DFT results

Calculations on hexagonal PbCdOS in P6₃mc, #186 with r²SCAN yield an electron density of states mass of 0.44 m_e, an effective density of conduction states at 300 K of 7.2e+18 per cm³, a distance to the next conduction band of 0.49 eV, a hole mass of 1.3 m_e, a hole density of states mass of 4.5 m_e and an effective density of valence states at 300 K of 2.4e+20 per cm³.

Calculations on Na5MnZr2F15 in Cmcm with r²SCAN+U yield an electron density of states mass of 7.1 m_e, an effective density of conduction states at 300 K of 4.7e+20 per cm³, a distance to the next conduction band of its spin of 0.00 eV, a hole mass of 21 m_e, a hole density of states mass of 13 m_e and an effective density of valence states at 300 K of 1.2e+21 per cm³.

With r²SCAN+rVV10, we obtain for PbOsCl6 in C2/c an electron density of states mass of 10 m_e, an effective density of conduction states at 300 K of 8e+20 per cm³, a distance to the next conduction band of its spin of 0.00 eV, a hole mass of 7.5 m_e, a hole density of states mass of 5.9 m_e and an effective density of valence states at 300 K of 3.6e+20 per cm³.

Calculations on Ca2Zr3O8 in C2/m with r²SCAN yield an electron density of states mass of 1.3 m_e, an effective density of conduction states at 300 K of 3.7e+19 per cm³, a distance to the next conduction band of 0.37 eV, a hole mass of 2.6 m_e, a hole density of states mass of 7.2 m_e and an effective density of valence states at 300 K of 4.9e+20 per cm³.

Calculations on orthorhombic Sm₃RuO₇ in Amm2, #38 with r²SCAN yield an electron density of states mass of 4.3 m_e, an effective density of conduction states at 300 K of 2.3e+20 per cm³, a distance to the next conduction band of its spin of 0.00 eV, a hole mass of 12 m_e, a hole density of states mass of 9.5 m_e and an effective density of valence states at 300 K of 7.4e+20 per cm³.

Calculations on C11H11ClFeSi in Cc with r²SCAN+rVV10 yield an electron density of states mass of 10 m_e, an effective density of conduction states at 300 K of 8.3e+20 per cm³, a distance to the next conduction band of 0.00 eV, a hole density of states mass of 33 m_e, an effective density of valence states at 300 K of 4.6e+21 per cm³ and a distance to the next valence band of 0.00 eV.

With r²SCAN+U+rVV10, we obtain for triclinic Tl₂AgVBr₆ in P-1, #2 an electron density of states mass of 8.5 m_e, an effective density of conduction states at 300 K of 6.2e+20 per cm³, a distance to the next conduction band of its spin of 0.79 eV, a hole mass of 5.3 m_e, a hole density of states mass of 8.1 m_e and an effective density of valence states at 300 K of 5.8e+20 per cm³.

Calculations on Ag2GaAlO4 in P-3m1 with r²SCAN yield an electron density of states mass of 0.46 m_e, an effective density of conduction states at 300 K of 7.8e+18 per cm³, a distance to the next conduction band of 1.72 eV, a hole mass of 2.1 m_e, a hole density of states mass of 12 m_e and an effective density of valence states at 300 K of 1.1e+21 per cm³.

Calculations on orthorhombic Li₂AgSnF₈ in Cmmm, #65 with r²SCAN yield an electron density of states mass of 23 m_e, an effective density of conduction states at 300 K of 2.7e+21 per cm³, a distance to the next conduction band of its spin of 2.89 eV, a hole mass of 5.1 m_e, a hole density of states mass of 15 m_e and an effective density of valence states at 300 K of 1.5e+21 per cm³.

Calculations on Pa3NpN7 in Cmcm with r²SCAN yield an electron density of states mass of 3.2 m_e, an effective density of conduction states at 300 K of 1.4e+20 per cm³, a distance to the next conduction band of its spin of 0.00 eV, a distance to the conduction bottom of the other spin of 0.17 eV, a hole mass of 23 m_e and a hole density of states mass of 11 m_e.

With r²SCAN, we obtain for orthorhombic GdY₃V₄O₁₆ in C222, #21 an electron density of states mass of 0.91 m_e, an effective density of conduction states at 300 K of 2.2e+19 per cm³, a distance to the next conduction band of its spin of 0.36 eV, a distance to the conduction bottom of the other spin of 0.03 eV, a hole mass of 4.6 m_e and a hole density of states mass of 6.0 m_e.

With r²SCAN+U+rVV10, we obtain for monoclinic RbCo₂ScBr₈ in C2/m, #12 an electron density of states mass of 9.1 m_e, an effective density of conduction states at 300 K of 6.9e+20 per cm³, a distance to the next conduction band of its spin of 0.06 eV, a hole mass of 5.2 m_e, a hole density of states mass of 5.7 m_e and an effective density of valence states at 300 K of 3.4e+20 per cm³.

Calculations on C32H22F2N6NiS4 in P-1 with r²SCAN+rVV10 yield an electron density of states mass of 9.9 m_e, an effective density of conduction states at 300 K of 7.8e+20 per cm³, a distance to the next conduction band of 0.04 eV, a hole density of states mass of 16 m_e, an effective density of valence states at 300 K of 1.6e+21 per cm³ and a distance to the next valence band of 0.15 eV.

Calculations on Li3Y3ZrSe8 in R-3m with r²SCAN yield an electron density of states mass of 0.71 m_e, an effective density of conduction states at 300 K of 1.5e+19 per cm³, a distance to the next conduction band of 0.07 eV, a hole mass of 0.85 m_e, a hole density of states mass of 2.5 m_e and an effective density of valence states at 300 K of 9.9e+19 per cm³.

With r²SCAN+rVV10, we obtain for tetragonal C₄H₁₆Cl₂N₈NiS₄ in I4, #79 an electron density of states mass of 9.8 m_e, an effective density of conduction states at 300 K of 7.7e+20 per cm³, a distance to the next conduction band of its spin of 0.09 eV, a hole mass of 21 m_e, a hole density of states mass of 12 m_e and an effective density of valence states at 300 K of 1e+21 per cm³.

Calculations on monoclinic BaZnB₂O₅ in C2, #5 with r²SCAN yield an electron density of states mass of 0.52 m_e, an effective density of conduction states at 300 K of 9.5e+18 per cm³, a distance to the next conduction band of 1.90 eV, a hole mass of 3.6 m_e, a hole density of states mass of 7.5 m_e and an effective density of valence states at 300 K of 5.1e+20 per cm³.

Calculations on trigonal NaLiNbCl₆ in P-31c, #163 with r²SCAN+rVV10 yield an electron density of states mass of 3.8 m_e, an effective density of conduction states at 300 K of 1.9e+20 per cm³, a distance to the next conduction band of its spin of 0.00 eV, a distance to the conduction bottom of the other spin of 0.45 eV, a hole mass of 4.5 m_e and a hole density of states mass of 2.7 m_e.

Calculations on langasite-type Sr₃Ga₃TaSi₂O₁₄ with r²SCAN yield an electron density of states mass of 0.72 m_e, an effective density of conduction states at 300 K of 1.5e+19 per cm³, a distance to the next conduction band of 0.74 eV, a hole mass of 5.6 m_e, a hole density of states mass of 13 m_e and an effective density of valence states at 300 K of 1.2e+21 per cm³.

Calculations on monoclinic BaCoTaO₅ in C2/c, #15 with r²SCAN+U yield an electron density of states mass of 13 m_e, an effective density of conduction states at 300 K of 1.1e+21 per cm³, a distance to the next conduction band of its spin of 0.00 eV, a hole mass of 4.6 m_e, a hole density of states mass of 7.9 m_e and an effective density of valence states at 300 K of 5.5e+20 per cm³.

With r²SCAN, we obtain for tetragonal ordered Cs₀.₅Rb₀.₅ClF in I4mm, #107 an electron density of states mass of 3.1 m_e, an effective density of conduction states at 300 K of 1.3e+20 per cm³, a distance to the next conduction band of 2.61 eV, a hole mass of 5.1 m_e, a hole density of states mass of 16 m_e and an effective density of valence states at 300 K of 1.7e+21 per cm³.

With r²SCAN+U, we obtain for trigonal CaCeInCl₆ in P-31c, #163 an electron density of states mass of 34 m_e, an effective density of conduction states at 300 K of 5e+21 per cm³, a distance to the next conduction band of its spin of 0.00 eV, a distance to the conduction bottom of the other spin of 0.83 eV, a hole density of states mass of 22 m_e and an effective density of valence states at 300 K of 2.5e+21 per cm³.

With r²SCAN+U, we obtain for tetragonal Ba₄Sn₃MoO₁₂ in I4/mmm, #139 an electron density of states mass of 5.8 m_e, an effective density of conduction states at 300 K of 3.5e+20 per cm³, a distance to the next conduction band of its spin of 0.14 eV, a hole mass of 6.8 m_e, a hole density of states mass of 8.0 m_e and an effective density of valence states at 300 K of 5.7e+20 per cm³.

Calculations on tetragonal Ba₄SnTe₅ in I4, #79 with r²SCAN+rVV10 yield an electron density of states mass of 0.86 m_e, an effective density of conduction states at 300 K of 2e+19 per cm³, a distance to the next conduction band of 0.33 eV, a hole mass of 1.8 m_e, a hole density of states mass of 5.3 m_e and an effective density of valence states at 300 K of 3e+20 per cm³.

With r²SCAN+U, we obtain for tetragonal AlCrIrO₆ in P4₂nm, #102 an electron density of states mass of 5.7 m_e, an effective density of conduction states at 300 K of 3.5e+20 per cm³, a distance to the next conduction band of its spin of 0.07 eV, a hole mass of 2.4 m_e, a hole density of states mass of 6.2 m_e and an effective density of valence states at 300 K of 3.9e+20 per cm³.

With r²SCAN+rVV10, we obtain for CsSrBr2Cl in P4/mbm an electron density of states mass of 0.38 m_e, an effective density of conduction states at 300 K of 6e+18 per cm³, a distance to the next conduction band of 0.64 eV, a hole mass of 4.1 m_e, a hole density of states mass of 6.9 m_e and an effective density of valence states at 300 K of 4.5e+20 per cm³.

Calculations on monoclinic TlErP₂Se₆ in P2₁, #4 with r²SCAN+rVV10 yield an electron density of states mass of 1.6 m_e, an effective density of conduction states at 300 K of 5e+19 per cm³, a distance to the next conduction band of 0.32 eV, a hole mass of 1.0 m_e, a hole density of states mass of 1.1 m_e and an effective density of valence states at 300 K of 2.9e+19 per cm³.

With r²SCAN+rVV10, we obtain for monoclinic Tl₂ErYSe₄ in P2/m, #10 an electron density of states mass of 2.2 m_e, an effective density of conduction states at 300 K of 8.4e+19 per cm³, a distance to the next conduction band of 0.00 eV, a hole mass of 0.28 m_e, a hole density of states mass of 0.31 m_e and an effective density of valence states at 300 K of 4.3e+18 per cm³.

Calculations on monoclinic Tl₅US₅ in C2/m, #12 with r²SCAN+rVV10 yield an electron density of states mass of 4.7 m_e, an effective density of conduction states at 300 K of 2.5e+20 per cm³, a distance to the next conduction band of its spin of 0.09 eV, a hole mass of 45 m_e, a hole density of states mass of 15 m_e and an effective density of valence states at 300 K of 1.4e+21 per cm³.

Calculations on cubic Na₆FeBr₂Cl₆ in Fm-3m, #225 with r²SCAN+U+rVV10 yield an electron density of states mass of 17 m_e, an effective density of conduction states at 300 K of 1.7e+21 per cm³, a distance to the next conduction band of its spin of 0.20 eV, a hole density of states mass of 19 m_e, an effective density of valence states at 300 K of 2e+21 per cm³ and a distance to the next valence band of its spin of 0.70 eV.

Calculations on hexagonal SrNiO₃ with r²SCAN+U yield an electron density of states mass of 5.3 m_e, an effective density of conduction states at 300 K of 3e+20 per cm³, a distance to the next conduction band of 0.00 eV, a hole mass of 2.0 m_e, a hole density of states mass of 1.9 m_e and an effective density of valence states at 300 K of 6.8e+19 per cm³.

Calculations on triclinic BiFeVO₅ in P-1, #2 with r²SCAN+U yield an electron density of states mass of 5.8 m_e, an effective density of conduction states at 300 K of 3.5e+20 per cm³, a distance to the next conduction band of its spin of 0.04 eV, a hole mass of 18 m_e, a hole density of states mass of 10 m_e and an effective density of valence states at 300 K of 8e+20 per cm³.

With r²SCAN, we obtain for Na5AlS4 in P21/m an electron density of states mass of 0.32 m_e, an effective density of conduction states at 300 K of 4.6e+18 per cm³, a distance to the next conduction band of 1.23 eV, a hole mass of 4.5 m_e, a hole density of states mass of 5.8 m_e and an effective density of valence states at 300 K of 3.5e+20 per cm³.